Simulation summary

AgRu$_{2}$P$_{3}$ (space group Cmc2$_{1}$, orthorhombic) by r²SCAN+rVV10 -> volumetric mass density 7.55 g/cm³, ΔE vs. competing phases 70 meV atom⁻¹, cohesion energy 5.03 eV per atom, electronic DOS g(E$_{F}$) 0.21 per eV per atom
Ag$_{2}$LaBa$_{2}$ (space group Cmcm, orthorhombic) by r2SCAN meta-GGA -> volumetric mass density 5.67 g/cm³, ΔE vs. competing phases 40 meV atom⁻¹, cohesion energy 2.92 eV per atom, electronic DOS g(E$_{F}$) 0.85 per eV per atom
AuN3O9 (space group Fmm2, no. 42), no spin by r²SCAN+rVV10 -> volumetric mass density 3.27 g/cm³, cohesion energy 3.56 eV per atom
AuCa$_{4}$Sb$_{3}$ (space group Cc, monoclinic) by r2SCAN meta-GGA -> volumetric mass density 5.17 g/cm³, ΔE vs. competing phases 36 meV atom⁻¹, cohesion energy 3.51 eV per atom
PtCaOF$_{2}$ (space group P-3m1, trigonal) by r2SCAN meta-GGA -> volumetric mass density 6.70 g/cm³, ΔE vs. competing phases 306 meV atom⁻¹, cohesion energy 4.91 eV per atom, electronic DOS g(E$_{F}$) 0.26 per eV per atom
Sn$_{2}$ZnCa (space group P4/nmm, tetragonal) by r2SCAN meta-GGA -> volumetric mass density 5.84 g/cm³, ΔE vs. competing phases 112 meV atom⁻¹, cohesion energy 2.85 eV per atom, electronic DOS g(E$_{F}$) 0.46 per eV per atom
Zr$_{3}$PbO$_{2}$ (space group Immm, orthorhombic) by r²SCAN+rVV10 -> volumetric mass density 8.54 g/cm³, ΔE vs. competing phases 231 meV atom⁻¹, cohesion energy 6.34 eV per atom, electronic DOS g(E$_{F}$) 0.52 per eV per atom
MgC$_{3}$F$_{24}$P$_{2}$ (space group P1, triclinic) by r²SCAN+rVV10 -> volumetric mass density 2.41 g/cm³, ΔE vs. competing phases 48 meV atom⁻¹, cohesion energy 4.27 eV per atom
NbMn6Al6Si8 (space group I4mm) by r2SCAN meta-GGA -> volumetric mass density 5.17 g/cm³, ΔE vs. competing phases 76 meV atom⁻¹, cohesion energy 4.31 eV per atom, electronic DOS g(E$_{F}$) 0.20 per eV per atom
NiFeSbAs (space group P2$_{1}$/m, monoclinic) by r2SCAN meta-GGA -> volumetric mass density 8.05 g/cm³, ΔE vs. competing phases 61 meV atom⁻¹, cohesion energy 3.81 eV per atom, electronic DOS g(E$_{F}$) 0.47 per eV per atom
TiSiB (space group Pmmm, orthorhombic) by r2SCAN meta-GGA -> volumetric mass density 4.31 g/cm³, cohesion energy 5.88 eV per atom, electronic DOS g(E$_{F}$) 0.325 per eV per atom
CsMnIO6 (space group P21/m) by r²SCAN+U -> volumetric mass density 5.39 g/cm³, ΔE vs. competing phases 123 meV atom⁻¹, electronic DOS g(E$_{F}$) 0.09 per eV per atom
V$_{2}$FeO$_{5}$ (space group P-1, triclinic) by r²SCAN+U -> volumetric mass density 4.05 g/cm³, ΔE vs. competing phases 46 meV atom⁻¹
La2SiN2S2 (space group P21/c) by r²SCAN+rVV10 -> volumetric mass density 4.63 g/cm³, ΔE vs. competing phases 161 meV atom⁻¹, cohesion energy 6.04 eV per atom
TcTe$_{3}$O$_{8}$ (space group Ia-3, cubic) by r2SCAN meta-GGA -> volumetric mass density 5.88 g/cm³, cohesion energy 4.20 eV per atom
TiPtYTe$_{5}$ (space group Cmc2$_{1}$, orthorhombic) by r²SCAN+rVV10 -> volumetric mass density 7.40 g/cm³, ΔE vs. competing phases 140 meV atom⁻¹, cohesion energy 4.33 eV per atom, electronic DOS g(E$_{F}$) 0.33 per eV per atom
ZrNiSe$_{5}$ (space group Cmcm, orthorhombic) by r²SCAN+rVV10 -> volumetric mass density 5.81 g/cm³, ΔE vs. competing phases 149 meV atom⁻¹, cohesion energy 4.20 eV per atom, electronic DOS g(E$_{F}$) 0.31 per eV per atom
Ti$_{2}$Hf$_{2}$ScAuBa$_{6}$O$_{18}$ (space group P3m1, trigonal) by r2SCAN meta-GGA -> volumetric mass density 7.02 g/cm³, cohesion energy 6.21 eV per atom
Cs$_{2}$IF (space group P4/nmm, tetragonal) by r2SCAN meta-GGA -> volumetric mass density 4.03 g/cm³, ΔE vs. competing phases -3 meV atom⁻¹, cohesion energy 3.20 eV per atom
Sr2TiSiO6 (space group P-1) by r2SCAN meta-GGA -> volumetric mass density 4.01 g/cm³, ΔE vs. competing phases 84 meV atom⁻¹, cohesion energy 6.28 eV per atom
CuY$_{2}$Te$_{4}$ (space group Fd-3m, cubic) by r2SCAN meta-GGA -> volumetric mass density 5.53 g/cm³, ΔE vs. competing phases 89 meV atom⁻¹, cohesion energy 4.18 eV per atom, electronic DOS g(E$_{F}$) 0.40 per eV per atom
CrKTe$_{2}$ (space group R-3m, rhombohedral) by r²SCAN+rVV10 -> volumetric mass density 4.95 g/cm³, ΔE vs. competing phases -44 meV atom⁻¹, cohesion energy 3.23 eV per atom
MnCsTe$_{2}$ (space group I-4m2, tetragonal) by r2SCAN meta-GGA -> volumetric mass density 4.84 g/cm³, ΔE vs. competing phases 155 meV atom⁻¹, cohesion energy 2.88 eV per atom, electronic DOS g(E$_{F}$) 0.40 per eV per atom
Co3In2P4 (space group P21/m) by r²SCAN+rVV10 -> volumetric mass density 6.29 g/cm³, ΔE vs. competing phases 116 meV atom⁻¹, cohesion energy 4.14 eV per atom, electronic DOS g(E$_{F}$) 0.42 per eV per atom